At the PBEsol level, an Au adatom on Al(111) (remark: the same calculation in r2SCAN+rVV10 missed its lab check on metal adatoms) shows an adsorption energy from the free atom (negative if bound) of -3.773 eV.